DFT results

Calculations on SnHgS2 (space group P-3m1) with PET-MAD-S 1.6 (machine-learned potential) yield a volume of 27.0 Å³ per atom.
With DFT (LDA), we obtain for Sc2AsSe (space group Pmmn) a formation energy from the elements of -1.66 eV atom⁻¹.